Calculated properties

Crystal	System	Method	Remark	Highest harmonic wavenumber of the defect's atoms, with the host held [cm-1]	Bader charge of that N [e]
N_O in low-density a-InGaZnO4 (5.53 g/cm³)	charge -1, as a nitride ion, with N bonded to Ga at 2.01 Å, In at 2.16 Å, In at 2.25 Å, In at 2.37 Å, In at 2.39 Å	r²SCAN	a learned potential made the glass	550	-1.60